Simulation summary

formula  symmetry  theory  theoretical direct band gap [eV]
trigonal NbSc2LaBa2O9  P-3m1  HSE06  4.52